{"formula": "V-Ni-In compound VNi6In", "sg": "P4/mmm, No. 123", "xc": "HSE06", "remark": "doubtful: the average over energy may be far from the value at the Fermi level itself, and can even change the other way", "near-Fermi-level density of states (DOS, window half-width ≈ 0.4 eV) [states/eV per atom]": 0.265}
{"formula": "LaRuFeSi2 (lanthanum ruthenium iron silicide)", "sg": "I-4m2, No. 119", "case": "Y-for-La substitution (Y_La), 1 of 5 replaced", "xc": "r2SCAN", "near-Fermi-level density of states (DOS, window half-width ≈ 0.4 eV) [states/eV per atom]": 0.628}
{"formula": "Sc-Al compound Sc5Al3", "sg": "P4/mmm, No. 123", "case": "neutral Al vacancy defect (v_Al) (site 2 of 2), supercell size: 32 atoms", "xc": "PBEsol", "near-Fermi-level density of states (DOS, window half-width ≈ 0.4 eV) [states/eV per atom]": 0.979}
{"formula": "SnGe3 (tin germanide)", "sg": "I-42d, No. 122", "case": "Ga-for-Sn substitution (Ga_Sn), 1 of 8 replaced", "xc": "r2SCAN", "near-Fermi-level density of states (DOS, window half-width ≈ 0.4 eV) [states/eV per atom]": 0.128}
{"formula": "A15 NiV3", "case": "Sb-for-Ni substitution (Sb_Ni), 1 of 8 replaced", "xc": "HSE06", "near-Fermi-level density of states (DOS, window half-width ≈ 0.4 eV) [states/eV per atom]": 0.699}
{"formula": "Ti-Ni-Al compound Ti6Ni7Al16", "sg": "Fm-3m, No. 225", "case": "neutral Ni-on-Al antisite defect (Ni_Al) (12-fold site), supercell size: 29 atoms", "xc": "BEEF-vdW", "near-Fermi-level density of states (DOS, window half-width ≈ 0.4 eV) [states/eV per atom]": 0.495}
{"formula": "Yb-Pd-Pt compound YbPd4Pt", "sg": "Cmmm, No. 65", "xc": "LAK", "near-Fermi-level density of states (DOS, window half-width ≈ 0.4 eV) [states/eV per atom]": 0.728}
{"formula": "La-Au-Ag compound LaAu4Ag2", "sg": "I4/mmm, No. 139", "case": "Pb-for-Ag substitution (Pb_Ag), 25% Pb-doped", "xc": "rev-vdW-DF2", "near-Fermi-level density of states (DOS, window half-width ≈ 0.4 eV) [states/eV per atom]": 0.418}